First-principles data

1. amorphous GaZnO_x (Ga/Zn = 1/1), O atom (bonded to 2 Ga and 2 Zn; to 2 Ga and 1 Zn without the defect; 2.93 Å from the defect) at an O vacancy holding one H (charge +1; as H on metal; the missing O was bonded to 1 Ga and 2 Zn; nearest metals Zn at 1.6 Å, Zn at 1.9 Å, Ga at 2.8 Å, Ga at 3.2 Å and Ga at 3.4 Å): r²SCAN (remark: such values missed their lab check; a learned potential made the glass; includes a lasting rearrangement of the glass; the sign means little, as η is near 1) quadrupole coupling C_Q of ¹⁷O -3.26 MHz, field-gradient asymmetry η 0.96
2. amorphous InGaO_x (In/Ga = 1/5), O atom (bonded to 3 Ga; 3.84 Å from the defect) at an O vacancy holding one H (charge +1; as H on metal; the missing O was bonded to 1 In and 2 Ga; nearest metals Ga at 1.7 Å, In at 2.1 Å, Ga at 2.3 Å, Ga at 3.2 Å and Ga at 3.4 Å): HSE06 on r2SCAN geometries (remark: such values missed their lab check; a learned potential made the glass) quadrupole coupling C_Q of ¹⁷O 6.92 MHz
3. amorphous In-Ga oxide (In:Ga = 2:1), O atom (bonded to 4 In at 2.09 to 2.46 Å), defect-free, quenched sample 6: LAK on r2SCAN geometries (remark: such values missed their lab check; a learned potential made the glass) quadrupole coupling C_Q of ¹⁷O -2.56 MHz
4. amorphous InZnO_x (In/Zn = 1/2), O atom (bonded to 4 Zn; to 3 Zn without the defect; 3.98 Å from the defect) at interstitial H (charge -1; as a hydroxyl; nearest metals Zn at 2.4 Å, Zn at 2.5 Å, Zn at 2.5 Å, Zn at 2.5 Å and In at 3.1 Å): HSE06 on r2SCAN geometries (remark: such values missed their lab check; a learned potential made the glass; it may ionize in a larger cell; metals trap two of the electrons, and in HSE06 such forms are almost never as stable as charge +1; includes a lasting rearrangement of the glass) quadrupole coupling C_Q of ¹⁷O -2.02 MHz
5. amorphous InZnO_x (In/Zn = 2/1), O atom (bonded to 3 In at 2.04 to 2.17 Å), pristine, quenched model 4: LAK on r2SCAN geometries (remark: such values missed their lab check; a learned potential made the glass) quadrupole coupling C_Q of ¹⁷O 3.75 MHz
6. amorphous InGaO_x (In/Ga = 1/2), O atom (bonded to 2 In and 2 Ga; 2.46 Å from the defect) at an O vacancy holding one H (charge -1; as H on metal; the missing O was bonded to 1 In and 2 Ga; nearest metals Ga at 1.6 Å, In at 1.7 Å, Ga at 2.1 Å, Ga at 3.2 Å and Ga at 3.8 Å): LAK on r2SCAN geometries (remark: such values missed their lab check; a learned potential made the glass; metals trap two of the electrons, and in HSE06 such forms are almost never as stable as charge +1) quadrupole coupling C_Q of ¹⁷O -2.51 MHz
7. amorphous In-Ga-Zn oxide (In:Ga:Zn = 1:2:1), O atom (bonded to 2 Ga and 1 Zn; 3.14 Å from the defect) at interstitial H (charge -1; as a hydroxyl; nearest metals Ga at 2.5 Å, In at 2.7 Å, In at 3.0 Å, Ga at 3.1 Å and Zn at 3.1 Å): r²SCAN (remark: such values missed their lab check; a learned potential made the glass; it may ionize in a larger cell; metals trap two of the electrons, and in HSE06 such forms are almost never as stable as charge +1) quadrupole coupling C_Q of ¹⁷O 5.10 MHz, field-gradient asymmetry η 0.74
8. amorphous phase of In-Ga-Zn-O with 1:3:2 cation stoichiometry, O atom (bonded to 2 In and 1 Ga; 2.58 Å from the defect) at an O vacancy holding one H (charge -1; as H on metal; the missing O was bonded to 2 Ga and 1 Zn; nearest metals Ga at 1.6 Å, Zn at 1.7 Å, Ga at 1.9 Å, Ga at 2.9 Å and Zn at 3.4 Å): r²SCAN (remark: such values missed their lab check; a learned potential made the glass; it may ionize in a larger cell; metals trap two of the electrons, and in HSE06 such forms are almost never as stable as charge +1) quadrupole coupling C_Q of ¹⁷O 4.19 MHz, field-gradient asymmetry η 0.85